DFT results

formula  symmetry  case  experiment  theory  remark  result
unimolecular decomposition of SO2Br2(g) to SO2Br(g) and Br(g)  -  -  -  PBE0-D3(BJ)//ωB97X-D3(BJ)  not checked against measurements  bond dissociation energy (BDE) at 0 K 1.87 eV
gas-phase reaction [Be(OMe)2]2 → 2 Be(OMe)2  -  -  -  a collision-limit estimate on r²SCAN-D4//PBE0-D3(BJ)  not checked against measurements  log10(k∞,max/s⁻¹) at 200 °C -4.3; log10(k∞,max/s⁻¹) at 300 °C 0.2; log10(k∞,max/s⁻¹) at 400 °C 3.4
180°-twisted SnSe2 bilayer with AbC AcB stacking  -  anion sites in capitals, lowest plane first, at a biaxial strain of +4%  -  rev-vdW-DF2 with spin-orbit coupling  not checked against measurements  avg. ESP at upper-layer atoms minus avg. ESP at lower-layer atoms 50.0 mV
amorphous Al2O3 with 7.2 OH per nm²  -  MoCl5 adsorbed on a full inhibitor layer of acetic acid (bound by AcOH + OH* → C2H3O2* + H2O; 5.4 per nm²), less one molecule per cell,, 1.11 nm² cell  -  HSE06-D3(BJ)//r²SCAN+rVV10  not checked against measurements; includes a rearrangement of the surface; one patch of a glass that a learned potential made; the reference layer relaxed to a lower form; the slab has a lower form  ΔE_ads for the molecularly adsorbed state (negative = stable) -1.33 eV
the aqueous cleavage of the Ga-As bond of Ga(OH)2(H2O)-AsH2 (a cluster model of GaAs) by acid hydrolysis with H3O⁺  -  4 further explicit waters, etchant at 1 mol/L, hydrolysis  -  ωB97M-V/C-PCM//B3LYP-D4  this method missed its lab check; the change with temperature is unreliable; the metal has fewer neighbors than in many solids, so may react far more easily than its film; the metal may hold too few waters; ωB97M-V's barriers on metals are below measured ones  log10 of the pseudo-first-order Eyring rate constant per bond in s⁻¹ at 80 °C and 1 mol/L etchant -1.0; log10 of the pseudo-first-order Eyring rate constant per bond in s⁻¹ at 160 °C and 1 mol/L etchant 1.5
platinum  Fm-3m, #225  freestanding NW (wire axis ∥ [110], D = 1.26 nm), 23 atoms per period  -  PBEsol + non-self-consistent spin-orbit coupling  -  density of states at the Fermi level 1.79 states/(eV atom)
methylated amorphous SiO2 with 2.8 Si-CH3/nm² and 1.4 OH/nm² (model of SiOCH)  -  reaction O-H* + Si(nPr)Cl3 → O-Si(nPr)Cl2* + HCl (Si(nPr)Cl3 = trichloro(propyl)silane), lateral cell area 1.45 nm², under 10 Pa of gas  -  transition-state theory on rev-vdW-DF2//r²SCAN+rVV10  this method missed its lab check on sticking probabilities; one patch of a glass that a learned potential made; the slab may have a lower form  log10 of the net turnover frequency in s⁻¹ at 150 °C, neglecting competing reactions -8.7; log10 of the net turnover frequency in s⁻¹ at 250 °C, neglecting competing reactions -7.5; log10 of the net turnover frequency in s⁻¹ at 350 °C, neglecting competing reactions -6.7; log10 of the net turnover frequency in s⁻¹ at 450 °C, neglecting competing reactions -6.0
a-InGaZnO (In:Ga:Zn = 2:1:1)  -  O atom (bonded to 2 In and 1 Ga at 1.84 to 2.15 Å), quenched structure 6, no defects  -  r²SCAN with semicore states  such values missed their lab check; a learned potential made the glass  ¹⁷O quadrupolar coupling constant C_Q 4.02 MHz
glassy ZrF4  -  reaction Zr* + F* + SiCl4(g) → ZrCl* + SiFCl3(g) at a top Zr atom (originally bonded to 6 F), simulation cell with a 1.39 nm² cross-section parallel to the surface  -  ωB97M-V//r²SCAN+rVV10  not checked against measurements; one site of one small amorphous model  reaction energy of the ligand uptake step -0.24 eV
F in place of O at the 180° domain wall on (100) in tetragonal PbTiO3  -  with a and b clamped to SrTiO3, charge +1, defect at (0.5, 0, 0.5) of the non-polar parent's cell, one defect per 65 Å² of wall, wall moving held flat  -  r²SCAN on r²SCAN+rVV10 geometries  not checked against measurements  total barrier to moving the same area of domain wall with no defect present 0.331 eV
a-InGaZnO (In:Ga:Zn = 10:1:1)  -  Ga atom (bonded to 4 O at 1.81 to 1.88 Å), quenched structure 4, no defects  -  LAK on r²SCAN geometries  such values missed their lab check; a learned potential made the glass  ⁷¹Ga QCC (C_Q) 14.3 MHz
Pt-Al compound Pt2Al3  P-3m1, #164  Al–vacancy pair on the Pt sublattice  -  r²SCAN  not checked against measurements; a lower path may exist  ΔVm for basal-plane hops 3.2 Å³; Vineyard attempt frequency in the basal plane 38 THz; magnitude of the imaginary frequency at the saddle point for basal-plane migration 2.0 THz
wurtzite GaN with Ca on 16.7% of the cation sites and Ta on 8.33% of the cation sites  -  stress-free, one quasi-random Ga36Ca8Ta4N48 cell, lowest unconstrained path found for polarization reversal in 48 formula units  -  HSE06 on r²SCAN+rVV10 geometries  not checked against measurements  ΔEsw (switching barrier) 78.3 meV per formula unit
lone titanium adatom on Ti(0001)  -  -  -  RPBE  the same calculation in r2SCAN+rVV10 missed its lab check on barriers  adatom migration barrier for hopping in the most favorable direction 0.081 eV
(010) YF3  -  top Y atom (originally bonded to 8 F) carrying 1 OCH3 (the surface has 1 F fewer), simulation cell with a 1.66 nm² cross-section parallel to the surface  -  r²SCAN+rVV10  -  Y Bader charge 2.41 e; Σq_Bader over the ligands -0.73 e; outward displacement of the Y atom 0.01 angstrom; minimum Y-surface bond length 2.23 angstrom; number of bonds still linking the Y atom to the surface 7
reaction Ti(NH2)CpCl2* → TiCpCl2* + NH2* on N/Ti-terminated TiN(100)  -  -  -  optB88-vdW//rev-vdW-DF2  this method puts whole depositions too far uphill  ΔE of reaction with adsorbates at infinite separation 0.40 eV
SrAg5  P6/mmm  -  -  r²SCAN  not checked against measurements  squared Drude plasma frequency (ħω_p)² along a 30.2 eV²; ħ²ω_p² (Drude, E ∥ c) 67.6 eV²
wurtzite GaN doped with 8.33% Sc on the cation sites  -  (0001) film, biaxial strain ε = +2%, one Ga44Sc4N48 quasirandom cell, no domain walls  -  r²SCAN  not checked against measurements  piezoelectric stress constant e33 1.27 C/m²; piezoelectric stress constant e31 -0.26 C/m²; piezoelectric stress constant e15 -0.16 C/m²; piezoelectric modulus e31,f of a laterally clamped film -0.65 C/m²
Ga2O3 in the amorphous phase  -  Ga atom (bonded to 5 O; 2.70 Å from the defect) at interstitial H (charge -1; as a hydroxyl; nearest metals Ga at 2.5 Å, Ga at 2.5 Å, Ga at 2.6 Å, Ga at 2.7 Å and Ga at 2.7 Å)  -  r²SCAN  such values missed their lab check; a learned potential made the glass; metals trap two of the electrons, and in HSE06 such forms are almost never as stable as charge +1; includes a lasting rearrangement of the glass  ⁷¹Ga QCC (C_Q) 9.8 MHz; quadrupolar asymmetry parameter ηQ 0.13
reaction Ru(C2H5)Cp(CO)2* → Ru(C2H5)(CO)2* + (Cp)* on Ru(0001) precovered with 7.5 NH per nm²  -  1.59 nm² of surface per periodic cell  -  rev-vdW-DF2  this method missed its lab check on clean surfaces' barriers; the clean surface's value is doubtful; it binds differently on the clean surface  transition-state destabilisation relative to the clean surface, both energies referenced to the gas (positive = less stable) 2.18 eV
CH3CHCH2* → CH2CHCH2* + H* on Mo(110)  -  -  -  optB88-vdW//rev-vdW-DF2  not checked against measurements  ΔE of reaction with adsorbates at infinite separation -0.61 eV
interstitial chlorine in amorphous indium zinc oxide (In:Zn = 1:3)  -  site where it relaxes to chloride at q = -1, with Cl–Zn bonds of 2.23 and 2.63 Å, Fermi level at the CBM, referenced to ½Cl2  -  HISS  a learned potential made the glass; not checked against measurements; one site in one model  defect formation energy E^f[X^q] for q = -1 -0.85 eV
electron-induced heterolytic cleavage TaOBr → TaO⁺ + Br⁻ in the gas phase  -  -  -  ωB97M-V//ωB97X-D3(BJ)  not checked against measurements; a ground state's spin is unsure  0 K thermochemical threshold energy 8.38 eV
CH3Br adsorbed on N-terminated ε-TaN(10-11)  -  -  -  detailed balance with unit sticking on r²SCAN+rVV10//rev-vdW-DF2  the same calculation in rev-vdW-DF2 missed its lab check on binding energies  log10 k_des(200 °C) in s⁻¹ 0.9; log10 k_des(300 °C) in s⁻¹ 3.3; log10 k_des(400 °C) in s⁻¹ 5.0
near-surface diffusion of atomic C into the Rh(110) slab  -  C coverage 1.6 atoms/nm², from the most stable surface site to the most stable subsurface site up to 2.15 Å deep  -  BEEF-vdW on rescaled rev-vdW-DF2 geometries  -  ZPE-uncorrected overall barrier 0.78 eV
a stack of α-In2Se3 (fourfold side up), α-In2Se3 (fourfold side down) and α-In2Se3 (fourfold side down) (bottom to top) in AcBbA CbBaC AbBcA stacking  -  sites lettered from the bottom, anions in capitals  -  rev-vdW-DF2 with spin-orbit coupling  not checked against measurements; rough, as the gap is nearly or fully closed  avg. ESP at layer 2 atoms minus avg. ESP at layer 1 atoms (bottom-up numbering) 155.9 mV; avg. ESP at layer 3 atoms minus avg. ESP at layer 2 atoms (bottom-up numbering) -799.8 mV
Cu_i in amorphous CaMgSi2O6  -  net charge 0, mean of per-cell minimum-energy sites  -  DD-PBE0 on r²SCAN geometries  not checked against measurements; a learned potential made the glass  formation energy with μ_Cu set to the energy of an isolated Cu atom -0.17 eV
HfO2/SiO2 on Si(001) (model 2)  -  O atom (bonded to 1 Si at 1.62 Å and 2 Hf at 2.18 to 2.31 Å; 0.1 Å into the amorphous SiO2 from the SiO2/HfO2 interface nearest the channel's lower face) in a stack  -  PBEsol ΔSCF on HSE06 geometries  atoms' shifts narrowly missed their lab check; one small model of the interface  ΔBE(O 1s) vs. the interior mean of the a-SiO2 on the channel's top surface -0.74 eV; initial-state component of the O 1s binding-energy shift, referenced to the average peak position inside the a-SiO2 on the channel's top surface -0.17 eV; O 1s CLS, final-state part (ref. mean line inside a-SiO2 on top channel face) -0.57 eV
WCl2  Cmce  -  formation enthalpy = -250.8 kJ/mol (298 K)  rev-vdW-DF2  not checked against measurements  formation energy per atom -0.9 eV/atom
silicon  Fd-3m, #227  Si-site Al at the (111) ESF, defect charge 0, associated carrier present (high-doping regime), vs. its site in the bulk  -  PBEsol on rescaled r²SCAN geometries (VASP)  not checked against measurements  relative energy of the site with local cubic stacking at a distance of 1.2 Å from the middle of the fault -0.081 eV; E_seg (hexagonal stacking, 2.0 Å from the fault midplane) -0.080 eV
isolated neutral Ge–In diatomic system  -  energy: CM frame, scattering: classical, potential: repulsive part, state: lowest found  -  scalar-relativistic r²SCAN  not checked against measurements; the basis may hold a barely bound electron too tightly  momentum-transfer cross section at 3000 eV 0.845 Å²
cubic indium oxide  -  lithium-for-indium substitution, In site with C2 symmetry, charge state -2, free-carrier scattering neglected  -  r²SCAN + T-matrix and Boltzmann transport  this method missed its lab check on dopants that give free carriers; the defect's scattering is probably a little low; the change in the bonds probably reaches beyond the atoms calculated; rough, as an atom is too loosely held to be harmonic  κph (T = 300 K, n_def = 1 × 10¹⁷ cm⁻³) 13.4 W/(m·K); lattice thermal conductivity at 300 K for a defect concentration of 1 × 10¹⁸ cm⁻³ 13.4 W/(m·K); κ_lat(300 K) at a defect concentration of 1×10¹⁹ cm⁻³ 13.1 W/(m·K); lattice heat conductivity for 1 × 10²⁰ defects per cubic centimetre at 300 K 10.9 W/(m·K); lattice thermal conductivity at 300 K for a defect concentration of 1 × 10²¹ cm⁻³ 6.05 W/(m·K)